{"compound": "monoclinic Cs4AuBr7", "space_group": "#12", "method": "r2SCAN+rVV10", "PDOS(EF) of gold 5d orbitals per eV per atom of Au": 0.27, "PDOS(EF) of bromine 4p orbitals per eV per atom of Br": 0.093}
{"compound": "orthorhombic V3Cr2Ru3", "space_group": "#71", "method": "r2SCAN meta-GGA", "PDOS(EF) of vanadium 3d orbitals per eV per atom of V": 1.00, "PDOS(EF) of chromium 3d orbitals per eV per atom of Cr": 0.50, "PDOS(EF) of ruthenium 4d orbitals per eV per atom of Ru": 0.56}
{"compound": "tetragonal TaNb2Rh", "space_group": "#131", "method": "r2SCAN meta-GGA", "PDOS(EF) of tantalum 5d orbitals per eV per atom of Ta": 0.42, "PDOS(EF) of niobium 4d orbitals per eV per atom of Nb": 0.51, "PDOS(EF) of rhodium 4d orbitals per eV per atom of Rh": 0.36}
{"compound": "NdAuSn", "space_group": "P63/mmc", "method": "r2SCAN meta-GGA", "PDOS(EF) of neodymium 5d orbitals per eV per atom of Nd": 0.72, "PDOS(EF) of gold 5d orbitals per eV per atom of Au": 0.067, "PDOS(EF) of tin 5s orbitals per eV per atom of Sn": 0.010, "PDOS(EF) of tin 5p orbitals per eV per atom of Sn": 0.13}
{"compound": "rock-salt europium sulfide", "space_group": "#225", "method": "r2SCAN+rVV10", "PDOS(EF) of europium 5d orbitals per eV per atom of Eu": 0.085, "PDOS(EF) of europium 4f orbitals per eV per atom of Eu": 0.63, "PDOS(EF) of sulfur 3p orbitals per eV per atom of S": 0.043}
{"compound": "Hf2MnB2", "space_group": "P4/mbm", "method": "r2SCAN meta-GGA", "PDOS(EF) of hafnium 5d orbitals per eV per atom of Hf": 0.21, "PDOS(EF) of manganese 3d orbitals per eV per atom of Mn": 0.67, "PDOS(EF) of boron 2p orbitals per eV per atom of B": 0.12}
{"compound": "Ti2VS6", "space_group": "P-1", "method": "r2SCAN+rVV10", "PDOS(EF) of titanium 3d orbitals per eV per atom of Ti": 0.087, "PDOS(EF) of vanadium 3d orbitals per eV per atom of V": 0.58, "PDOS(EF) of sulfur 3p orbitals per eV per atom of S": 0.043}
{"compound": "monoclinic FePd3Pt2", "space_group": "#11", "method": "r2SCAN meta-GGA", "PDOS(EF) of iron 3d orbitals per eV per atom of Fe": 0.63, "PDOS(EF) of palladium 4d orbitals per eV per atom of Pd": 0.72, "PDOS(EF) of platinum 5d orbitals per eV per atom of Pt": 0.67}
{"compound": "monoclinic Ba3Au4In7", "space_group": "#12", "method": "r2SCAN meta-GGA", "PDOS(EF) of barium 5d orbitals per eV per atom of Ba": 0.67, "PDOS(EF) of gold 5d orbitals per eV per atom of Au": 0.086, "PDOS(EF) of indium 5s orbitals per eV per atom of In": 0.081, "PDOS(EF) of indium 5p orbitals per eV per atom of In": 0.59}
{"compound": "Am8Sb3O8", "space_group": "C2/m", "method": "r2SCAN meta-GGA", "PDOS(EF) of americium 6d orbitals per eV per atom of Am": 0.12, "PDOS(EF) of americium 5f orbitals per eV per atom of Am": 1.36, "PDOS(EF) of antimony 5s orbitals per eV per atom of Sb": 0.041, "PDOS(EF) of antimony 5p orbitals per eV per atom of Sb": 0.49, "PDOS(EF) of oxygen 2p orbitals per eV per atom of O": 0.14}
{"compound": "cubic FeNiRuAl", "space_group": "#216", "method": "r2SCAN meta-GGA", "PDOS(EF) of iron 3d orbitals per eV per atom of Fe": 0.76, "PDOS(EF) of nickel 3d orbitals per eV per atom of Ni": 0.81, "PDOS(EF) of ruthenium 4d orbitals per eV per atom of Ru": 0.32, "PDOS(EF) of aluminum 3p orbitals per eV per atom of Al": 0.19}
{"compound": "Y2Pd3Au4", "space_group": "C2/m", "method": "r2SCAN meta-GGA", "PDOS(EF) of yttrium 4d orbitals per eV per atom of Y": 0.58, "PDOS(EF) of palladium 4d orbitals per eV per atom of Pd": 0.18, "PDOS(EF) of gold 5d orbitals per eV per atom of Au": 0.069}